First-principles data

Compound, Space group, Case, Functional, Remark, Result
ZrTi3B4, Pmm2, -, GGA-PBEsol, -, bulk modulus B 201 GPa
Ba4Se3SI4, C2, -, HSE, -, E_form -1.82 eV atom⁻¹
hafnium tin selenide HfSn₂Se₆, No. 12, -, r2SCAN+D3(BJ), -, "ρ_calc 6.262 g cm⁻³; average nearest-neighbor distance 2.689 Å; length of lattice vector a 14.06 Å; lattice parameter b 3.794 Å; cell length c 9.192 Å; ∠(a, c) of the conventional cell 105.8 degrees"
titanium oxide Ti₆O, No. 162, +3.6% [0001] uniaxial strain, PET-OMat-S (machine-learned potential), without LO-TO splitting, maximum zone-center phonon frequency (no LO-TO splitting) 477 1/cm
potassium calcium zinc fluoride K₂CaZnF₆, No. 225, -, GGA-PBEsol, -, effective mass of electrons 0.53 m₀
intermetallic MoCo₃, No. 59, -, EAM (force field), doubtful: it relaxed to a cell whose proportions differ from the given one's by over 8%; without LO-TO splitting, maximum zone-center phonon frequency (no LO-TO splitting) 310 1/cm
Na2HgTe, Fm-3m, -, PET-OMat-S (machine-learned potential), -, lowest zone-center optical phonon frequency (negative if imaginary) 48.29 1/cm
InAl₃N₂As₂, No. 156, -0.5% biaxial strain parallel to (11-20), PET-OMAD-S (machine-learned potential), -, energy relative to the unstrained structure 0.393 meV per atom; average in-plane stress (σ_xx + σ_yy)/2 (tensile > 0) -0.729 GPa
AlB₂PAs₂, No. 44, +2.4% [010] uniaxial strain, GGA-PBEsol, -, volume per atom 15.9 Å3/atom
CsTlTiCl₅Br, No. 44, -, r²SCAN, doubtful, effective mass of electrons 2.65 m₀
CuIn₂PSe₂, No. 119, -, sX-LDA, -, effective mass of electrons 0.08 m₀
ZrSn2S6, R-3, -, r2SCAN+D3(BJ), -, direction-averaged hole mass m_h (harmonic mean) 0.731 m₀
Y2CoPdC, P4/mmm, -, PET-OMat-S (machine-learned potential), without LO-TO splitting, maximum zone-center phonon frequency (no LO-TO splitting) 811 1/cm
MgZn7S6Se2, P3m1, on the lattice of CdZn7S6Se2, DD-RSH-CAM, -, calculated bandgap 3.37 eV
BaIr2Sn2, I4/mmm, -, RPA@r2SCAN, -, E_form -0.46 eV atom⁻¹
MoSi2-type Ti₂Pd, -, "uniaxially strained by -2.25% along [100], zero transverse strain", GGA-PBEsol, -, lowest zone-center optical phonon frequency (negative if imaginary) 164.0 1/cm
Cs₂NaLiTeSe, No. 24, -, r²SCAN, -, effective mass of electrons 0.27 m₀
Co4Ir2Ni3, C2/m, -, GGA-PBEsol, -, bulk modulus B 204 GPa
intermetallic Lu₂PtPd, No. 225, -, TPSS, doubtful, average Fermi velocity 7.355 10⁵ m/s
Sn6Si5Ge, Cm, -, GGA-PBEsol, doubtful: it relaxed to a cell whose proportions differ from the given one's by over 8%, direction-averaged hole mass m_h (harmonic mean) 0.064 m₀; shear modulus (VRH average) 37.30 GPa; polycrystalline Young's modulus (Hill) 92.79 GPa; highest zone-center phonon frequency of the computed cell 456.4 1/cm; mixing enthalpy with respect to Imm2 SnGe and Imm2 SnSi 6.240 meV per atom; ν_H 0.244
silver zinc indium telluride AgZn₃InTe₅, No. 1, -, GGA-PBEsol, -, E_form -0.31 eV atom⁻¹
strontium manganese rhodium phosphide SrMnRhP₂, No. 119, -, GGA-PBEsol, -, bulk modulus B 91 GPa
KTlInNbTe₄, No. 23, -, r²SCAN, -, calculated bandgap 1.14 eV
potassium mercury tin selenide K₂HgSnSe₄, No. 121, -1.5% biaxial strain parallel to (001), HSE, -, lowest zone-center optical phonon frequency (negative if imaginary) 39.56 1/cm